Computed values

formula; symmetry; functional; net magnetic moment [μB/atom]
C2MnNa2O6; #148; r²SCAN+U; 0.00
In2LiSr3; #164; r2SCAN meta-GGA; 0.01
Cl4KV; #141; r²SCAN+U+rVV10; 0.33
CrP8W3; #8; r2SCAN meta-GGA; 0.00